Computed values

Formula, System, Functional, Remark, Result
clean W(110), "reaction CH3S* + H2O → MeSH + OH* at a full inhibitor layer of methanethiol (bound by MeSH → CH3S* + ½ H2; 8.1 per nm²), supercell area of 1.48 nm²", r2SCAN+rVV10, other bonds change too, "H-S distance at the transition state (a bond that the reaction forms) 1.52 Å; O-H distance at the transition state (a bond that the reaction breaks) 1.35 Å; S-W distance at the transition state (a bond that the reaction breaks, shorter of two) 2.85 Å; S-W distance at the transition state (a bond that the reaction breaks, longer of two) 3.46 Å; lower bound on the transition state's imaginary frequency 829 cm-1; zero-point correction to the transition-state energy (relative to the separated reactants) -0.04 eV"
clean Mo(110), "reaction C6H5S* + H2 → PhSH + H* at a full inhibitor layer of benzenethiol (bound by PhSH → C6H5S* + ½ H2; 2.0 per nm²), supercell area of 1.54 nm²", r2SCAN+rVV10, the saddle covers only an earlier part of the step; the saddle may be that of another motion, "H-S distance at the transition state (a bond that the reaction forms) 3.65 Å; H-H distance at the transition state (a bond that the reaction breaks) 0.76 Å; S-Mo distance at the transition state (a bond that the reaction breaks, shortest of 3) 2.45 Å; S-Mo distance at the transition state (a bond that the reaction breaks, longest of 3) 2.73 Å; C-Mo distance at the transition state (a bond that the reaction breaks, shortest of 9) 2.15 Å; C-Mo distance at the transition state (a bond that the reaction breaks, longest of 9) 2.65 Å"
clean Cu(111), "reaction C6H5S* + H2O → PhSH + OH* at a full inhibitor layer of benzenethiol (bound by PhSH → C6H5S* + ½ H2; 5.4 per nm²), supercell area of 1.48 nm²", r2SCAN+rVV10, -, "H-S distance at the transition state (a bond that the reaction forms) 1.48 Å; O-H distance at the transition state (a bond that the reaction breaks) 1.40 Å; S-Cu distance at the transition state (a bond that the reaction breaks, shortest of 3) 2.59 Å; S-Cu distance at the transition state (a bond that the reaction breaks, longest of 3) 2.99 Å; lower bound on the transition state's imaginary frequency 397 cm-1; zero-point correction to the transition-state energy (relative to the separated reactants) -0.07 eV"
amorphous HfO2 with 6.7×10¹⁴ OH/cm², "reaction C2H5S* + H2O → EtSH + OH* at a full inhibitor layer of ethanethiol (bound by EtSH + OH* → C2H5S* + H2O; 3.3 per nm²), supercell area of 1.19 nm²", r2SCAN+rVV10, one patch of a glass that a learned potential made; the reference surface relaxed to a lower form; the saddle may be that of another motion, "H-S distance at the transition state (a bond that the reaction forms) 1.79 Å; O-Hf distance at the transition state (a bond that the reaction forms) 2.24 Å; O-H distance at the transition state (a bond that the reaction breaks) 1.06 Å; S-Hf distance at the transition state (a bond that the reaction breaks, shorter of two) 2.69 Å; S-Hf distance at the transition state (a bond that the reaction breaks, longer of two) 4.57 Å; lower bound on the transition state's imaginary frequency 81 cm-1"